Computed values

With HISS, we obtain for a Si•(Si₂Ge) dangling bond near the SiO$_{2}$/Si$_{0.75}$Ge$_{0.25}$(110) interface with the Si$_{0.75}$Ge$_{0.25}$ held to the Si in-plane lattice (0.8 Å into the Si0.75Ge0.25 from interface 2, total charge +1, reaction: Si-H + H in a bond of the channel → bare Si + H2) (remark: one path at one site in one model; an end point may not be fully relaxed; the reactants have a lower arrangement; the same calculation in HSE06 missed its lab check) an energy of the initial state relative to the neutral dangling bond alone, H2 in the gas and a hole at the valence edge of Si0.75Ge0.25 of -0.10 eV.